{"compound": "La5SnTe4", "space_group": "I4/m", "system": "(100) surface, 10.2 Å film", "method": "HSE03", "remark": "doubtful: it includes the strain energy of another functional's geometry", "surface energy per unit area [J/m²]": 0.68}
{"compound": "Nb₆NiCu(100)", "space_group": "I4/mmm", "system": "11.6 Å film", "method": "r2SCAN+rVV10", "surface energy per unit area [J/m²]": 2.52}
{"compound": "Ti₃Pd₂(101)", "space_group": "P4/mmm", "system": "5.6 Å film", "method": "DFT (PBEsol)", "surface energy per unit area [J/m²]": 2.20}
{"compound": "YNi₂Cu(11-20)", "space_group": "R-3m", "system": "6.1 Å film", "method": "r2SCAN meta-GGA", "surface energy per unit area [J/m²]": 1.74}
{"compound": "ZrNb₂WN₄(11-20)", "space_group": "P3m1", "system": "4.5 Å film", "method": "r2SCAN meta-GGA", "surface energy per unit area [J/m²]": 2.30}
{"compound": "BaSI", "space_group": "C2/m", "system": "(010) surface, 9.5 Å film", "method": "WC", "remark": "doubtful: it includes the strain energy of another functional's geometry", "surface energy per unit area [J/m²]": 0.30}
{"compound": "Ti₅Zn₄Al(110)", "space_group": "P4/mmm", "system": "7.9 Å film", "method": "HISS", "remark": "doubtful: it includes the strain energy of another functional's geometry", "surface energy per unit area [J/m²]": 1.74}
{"compound": "Mg₂ZnSi(010)", "space_group": "Amm2", "system": "11.7 Å film", "method": "BLYP", "remark": "doubtful: it includes the strain energy of another functional's geometry", "surface energy per unit area [J/m²]": 0.60}
{"compound": "W₆Mo(100)", "space_group": "Fmmm", "system": "7.9 Å film", "method": "AM05", "remark": "doubtful: it includes the strain energy of another functional's geometry", "surface energy per unit area [J/m²]": 4.35}
{"compound": "Mg₈Au₃Sn₂(010)", "space_group": "Cmmm", "system": "13.7 Å film", "method": "optB88-vdW", "remark": "doubtful: it includes the strain energy of another functional's geometry", "surface energy per unit area [J/m²]": 0.75}
{"compound": "Zr₄RuRh(101)", "space_group": "P4/mmm", "system": "9.4 Å film", "method": "optB88-vdW", "remark": "doubtful: it includes the strain energy of another functional's geometry", "surface energy per unit area [J/m²]": 2.09}
{"compound": "Mg2Cd2S3Te", "space_group": "P3m1", "system": "(11-20) surface, 8.4 Å film", "method": "r2SCAN+D3(BJ)", "surface energy per unit area [J/m²]": 0.48}
{"compound": "IrAu8", "space_group": "I4/mmm", "system": "(110) surface, 12.2 Å film", "method": "DFT-LDA", "remark": "doubtful: it includes the strain energy of another functional's geometry", "surface energy per unit area [J/m²]": 1.66}
{"compound": "Mg₂YGa₄(001)", "space_group": "C2/c", "system": "8.7 Å film", "method": "DFT-LDA", "remark": "doubtful: it includes the strain energy of another functional's geometry", "surface energy per unit area [J/m²]": 1.04}
{"compound": "Ca₂ZrO₄(100)", "space_group": "Pbam", "system": "14.2 Å film", "method": "r2SCAN meta-GGA", "surface energy per unit area [J/m²]": 1.52}
{"compound": "MgYSc₂Zn₄(10-10)", "space_group": "R-3m", "system": "5.4 Å film", "method": "PET-MAD-S 1.6 (machine-learned potential)", "surface energy per unit area [J/m²]": 1.24}